Simulation summary

formula  symmetry  case  functional  result
rhombohedral Co4Ir3  R3m  +2% uniaxial strain along [1-100]  DFT (LDA)  density of states N(E) averaged over approximately EF ± 0.2 eV 1.284 states/eV per atom; spin polarization around the Fermi energy -24.39 %; largest single-site spin moment (m_max) 1.644 μB
GeSnO2Cl2  P4mm  -  r2SCAN+rVV10  density of states N(E) averaged over approximately EF ± 0.2 eV 0.408 states/eV per atom